Crystal, Symmetry, Functional, Density of states within about 0.2 eV of the Fermi level [states/eV per atom], Mean Fermi velocity [10⁵ m/s], Energy relative to the zinc blende structure [meV/atom]
CoN, "P-6m2, no. 187", r2SCAN, 0.685, 3.365, 464.8